DFT results

When 2D NbOI2 (monolayer, NbOI2 prototype) (at -2% strain along the metal-oxygen chain axis with the other axis held, relaxed from a polar start) is calculated with DFT-LDA (remark: not checked against measurements; it has no polar well), the valence-band maximum (VBM) vs. vacuum above the slab is -5.276 eV and the vacuum-aligned CBM (top-side vacuum reference) is -4.755 eV.

We ran PBEsol with spin-orbit coupling on monolayer Ga2S3 in the α-In2Se3 structure (at -4% biaxial strain, relaxed from a polar start, fourfold metal below and sixfold above) (remark: not checked against measurements) and found that its valence-band maximum (VBM) aligned to the vacuum above the slab (at a fraction 0.22 of the Γ→M line) is -6.437 eV and its E_C(M) − E_vac,top is -4.897 eV.

When a 3-layer stack of WSi2N4 in AbBcBbA CaAbAaC AbBcBbA stacking (sites lettered from the bottom, anions in capitals) is calculated with optB86b-vdW (remark: not checked against measurements), the valence-band maximum (VBM) vs. vacuum above the slab is -5.144 eV and the vacuum-aligned CBM (top-side vacuum reference) is -3.233 eV.

We ran rev-vdW-DF2 on a parallel bilayer of MgCl2 on H-MoTe2 in AbA CaB stacking (sites lettered from the bottom, anions in capitals, strained to a common lattice) (remark: not checked against measurements) and found that its valence-band maximum (VBM) vs. vacuum above the slab is -4.951 eV and its vacuum-aligned CBM (top-side vacuum reference) is -3.890 eV.

We ran HSE06 on r2SCAN+rVV10 geometries on an antiparallel bilayer of MoSe2 in AbA CbC stacking (sites lettered from the bottom, anions in capitals) (remark: not checked against measurements) and found that its vacuum-aligned VBM at Γ (upper-side vacuum) is -5.631 eV, its wavefunction weight on layer 1 from the bottom at the valence band edge E_v is 50 %, its wavefunction weight on layer 2 from the bottom at the valence band edge E_v is 50 %, its E_C(K) − E_vac,top is -3.816 eV, its CBM weight on layer 1 from the bottom is 50 % and its CBM weight on layer 2 from the bottom is 50 %.

When a parallel bilayer of ZrSe2 in AbC AbC stacking (sites lettered from the bottom, anions in capitals) is calculated with DFT-LDA (remark: not checked against measurements; rough, as the gap is nearly or fully closed), the valence-band maximum (VBM) vs. vacuum above the slab is -5.629 eV and the vacuum-aligned CBM (top-side vacuum reference) is -5.489 eV.

We ran rev-vdW-DF2 on a 5-layer stack of WS2 in AbA CaC AcA CaC AbA stacking (sites lettered from the bottom, anions in capitals) (remark: not checked against measurements) and found that its valence-band maximum (VBM) vs. vacuum above the slab is -5.422 eV and its vacuum-aligned CBM (top-side vacuum reference) is -4.357 eV.

When a parallel bilayer of WSe2 in AbA BcB stacking (under a vertical pressure of 1 GPa, sites lettered from the bottom, anions in capitals) is calculated with r2SCAN+rVV10 (remark: not checked against measurements), the vacuum-aligned VBM at Γ (upper-side vacuum) is -5.181 eV, the wavefunction weight on layer 1 from the bottom at the valence band edge E_v is 46 %, the wavefunction weight on layer 2 from the bottom at the valence band edge E_v is 54 %, the E_C(K) − E_vac,top is -3.728 eV, the CBM weight on layer 1 from the bottom is 100 % and the CBM weight on layer 2 from the bottom is 0.00 %.

When a single InSe sheet on a polar monolayer Al2Te3 substrate of the α-In2Se3 structure type (1×1 on 1×1 cells, the polar layer strained to fit, the polar layer's dipole away from InSe, which lies on its sixfold side) is calculated with HSE06 on r2SCAN+rVV10 geometries (remark: not checked against measurements), the valence-band maximum (VBM) aligned to the vacuum above the slab (at a fraction 0.26 of the Γ→M line) is -5.890 eV, the wavefunction weight on layer 1 from the bottom at the valence band edge E_v is 100 %, the wavefunction weight on layer 2 from the bottom at the valence band edge E_v is 0.00 %, the E_C(M) − E_vac,top is -4.555 eV, the CBM weight on layer 1 from the bottom is 96 % and the CBM weight on layer 2 from the bottom is 4 %.

We ran optB86b-vdW on the AbA BcB AbA polytype of 3-layer MoS2 (sites lettered from the bottom, anions in capitals) (remark: not checked against measurements) and found that its valence-band maximum (VBM) vs. vacuum above the slab is -5.526 eV and its vacuum-aligned CBM (top-side vacuum reference) is -4.423 eV.

We ran r2SCAN+rVV10 on single-layer PtSe2 stacked on single-layer GaSe in the parallel AbbA BcA arrangement (sites lettered from the bottom, anions in capitals, strained to a common lattice) (remark: not checked against measurements) and found that its valence band maximum with respect to the top-side vacuum level, at 0.21 of the Γ→K distance is -5.765 eV, its wavefunction weight on layer 1 from the bottom at the valence band edge E_v is 41 %, its wavefunction weight on layer 2 from the bottom at the valence band edge E_v is 59 %, its conduction band edge at a fraction 0.48 of the Γ→M path, referenced to the vacuum level above the slab is -4.403 eV, its CBM weight on layer 1 from the bottom is 5 % and its CBM weight on layer 2 from the bottom is 95 %.

We ran HSE06 on r2SCAN+rVV10 geometries on an AbA-CaC-stacked bilayer of Janus H-WSTe (S-W-Te, bottom to top) on WSe2 (sites lettered from the bottom, anions in capitals, strained to a common lattice) (remark: not checked against measurements) and found that its vacuum-aligned VBM at Γ (upper-side vacuum) is -3.881 eV, its wavefunction weight on layer 1 from the bottom at the valence band edge E_v is 65 %, its wavefunction weight on layer 2 from the bottom at the valence band edge E_v is 35 %, its energy of the conduction band bottom at 0.56 of the Γ-to-K line with the top-side vacuum level set to zero is -2.852 eV, its CBM weight on layer 1 from the bottom is 2 % and its CBM weight on layer 2 from the bottom is 98 %.